Calculated properties

At the r2SCAN+rVV10 level, initially bare MgO(100), after replacing 2.8 O per nm² by 2 F each (1.41 nm² cell) (remark: a rebuilt layer, which a real surface needn't reach; from a provisional projection) shows a bond-averaged F-Mg ICOHP for added F atoms with Mg coordination number 4 of -0.98 eV and an ICOBI-derived mean bond order of F–Mg bonds formed by added F having 4 Mg in the first coordination shell of 0.08.